First-principles data

compound	case	method	remark	result
Si vacancy with 2 extra H atoms near the SiO2/strained-Si0.75Ge0.25(001) interface, strained to Si	at a depth of 3.5 Å in the Si0.75Ge0.25 from interface 1	HISS	one site in one model; the same calculation in HSE06 missed its lab check	0/-1 trap level above the Si0.75Ge0.25 valence band edge 0.86 eV
interstitial H near the interface of pseudomorphic Si on Si0.75Ge0.25(001)	4.1 Å into the Si0.75Ge0.25 from interface 1, bonded to 2 Si at charge +1, bonded to 1 Si at charge -1	HISS	one site in one model; a metastable level in HSE06; the same calculation in HSE06 missed its lab check	+1/0 trap level above the Si0.75Ge0.25 valence band edge 0.95 eV; 0/-1 trap level above the Si0.75Ge0.25 valence band edge 0.60 eV
Ti at the Si site near the interface of HfO2/SiO2 on Si0.75Ge0.25(001) pseudomorphic to Si	d = 3.2 Å into Si0.75Ge0.25, measured from interface 1 (SiO2 on the upper (001) face of Si0.75Ge0.25)	TASK	one site in one model	0/-1 trap level above the Si0.75Ge0.25 valence band edge 0.55 eV